Simulation summary

According to PBEsol on r2SCAN geometries, a recoiling O atom in InGaZnO4 (layered, Ga/Zn-ordered structure, axes b < a < c, bonded to 1 Ga and 3 In, 182-atom cell at 0 K, kicked along [-1 0.76 0.51], 20° from pointing at a bonded neighbour, on a line that passes 0.8 Å from the In atom 2.1 Å ahead, one trajectory after a recoil of 29.7 eV) (remark: not checked against measurements; may depend on the k-points and the cell's size) has an excess energy of the relaxed damaged cell over the undamaged cell of 4.90 eV.